r²SCAN+U+rVV10 shifted to the HSE06 gap predicts that CoWTeO6 (P21212) has a static index of refraction (electronic only) of 2.15, an electronic part of the relative permittivity (εel) of 4.64, a refractive index at 589 nm of 2.22, a long-wavelength refractive-index anisotropy of 0.170, a Δn at 589 nm of 0.197 and an Abbe number Vd of 24.
r²SCAN+U shifted to the HSE06 gap predicts that Al2CrO5 (No. 63) has a RI at 589 nm (along a) of 1.99, a n (E ∥ b, λ = 589 nm) of 2.07 and a refractive index along the c axis at 589 nm of 2.29.